Simulation summary

lanthanum scandate (P21/m) was studied in DFT (PBE), where its elastic Debye temperature equals 381.6 K.